PuSb (Fm-3m), (001) surface, 6.1 Å film
functional: r2SCAN
surface energy: 0.5 J m-2

Ir$_{2}$LaSrGe$_{4}$(010) slab (Amm2), 4.4 Å slab
functional: PBEsol
surface energy: 1.1 J m-2